Calculated properties

| Formula | Symmetry | System | Method | Electron work function [eV] |
|---|---|---|---|---|
| Nb2Ni | I4/mcm | (100) surface, 9.2 Å film | PBEsol | 3.77 |